compound	space group	case	functional	remark	result
CoLaAs	I4_1md, #109	-	HSE06	-	average DOS within approximately ±0.2 eV of the Fermi level 0.418 states/eV per atom; modulus of rigidity (Hill average) 49.00 GPa; polycrystalline Young's modulus (Hill) 127.3 GPa; c11 159.6 GPa; c12 79.00 GPa; c13 69.95 GPa
BiInHf6	Pm-3, #200	-	PBEsol	-	average DOS within approximately ±0.2 eV of the Fermi level 1.168 states/eV per atom
HfCs2Br5I	I4mm, #107	-	r²SCAN	-	volume per atom 38.4 A^3/atom
La3Sn4Ge2	C2/m	-	HSE06	-	average DOS within approximately ±0.2 eV of the Fermi level 0.380 states/eV per atom; modulus of rigidity (Hill average) 31.00 GPa; polycrystalline Young's modulus (Hill) 79.24 GPa; ν_VRH 0.278; longitudinal wave velocity of the polycrystalline aggregate 3.821 km/s; polycrystalline shear wave velocity 2.119 km/s
Ga5H9	I4mm	at 2 GPa	rev-vdW-DF2	-	energy at which optical absorption first reaches 10 per micrometre 2.361 eV; R at 589 nm 25.65 %; index of refraction at 589 nm 3.050; k (589 nm) 0.075; index of refraction at 193 nm 1.687; k (193 nm) 1.519
CuRh2Hf	P4/mmm, #123	-	PBEsol	-	volume per atom 14.3 A^3/atom
Al4SnRhSc	P4/mmm, #123	-	MS0	-	E_form -0.61 eV/atom
Au3FeTi4	P4/mmm, #123	+1.5% biaxial strain parallel to (110)	r²SCAN	-	average DOS within approximately ±0.2 eV of the Fermi level 1.052 states/eV per atom; strain energy per atom 3.626 meV per atom; average in-plane stress (σxx + σyy)/2 (tensile > 0) 2.615 GPa
InCd6Sb	I4/mmm, #139	-	SevenNet-0 (machine-learned potential)	without LO-TO splitting	highest optical phonon frequency at Γ 119 1/cm
CuTiB	P-3m1, #164	-3% biaxial strain parallel to (0001)	r²SCAN	doubtful: the average over energy may be far from the value at the Fermi level itself, and can even change the other way	average DOS within approximately ±0.2 eV of the Fermi level 0.512 states/eV per atom
La3Rh4Ge4	Immm	+3% biaxial strain in the (001) plane	r²SCAN	-	volume per atom 21.1 A^3/atom
UAg2F6	P-62m, #189	-	r²SCAN	doubtful	hole effective mass (harmonic mean over directions) 8.239 m_e; modulus of rigidity (Hill average) 14.05 GPa; polycrystalline Young's modulus (Hill) 39.77 GPa; ν_VRH 0.415; longitudinal wave velocity of the polycrystalline aggregate 3.572 km/s; polycrystalline shear wave velocity 1.362 km/s
LiTaPtZn	F-43m	-	PBEsol	-	lowest zone-center optical phonon frequency (negative if imaginary) 162.0 1/cm; optical birefringence (extraordinary minus ordinary) 0.000
Sn2HfZr2Se10	P3m1, #156	-	v2-sregTM	-	electron effective mass 0.48 m_e
Au4CuBi4	I-42m	-	PET-OMat-S (machine-learned potential)	-	volume per atom 24.7 A^3/atom
PtFe8	I4/mmm, #139	ferromagnetic	PBEsol	-	net magnetic moment μ 2.24 μ_B/atom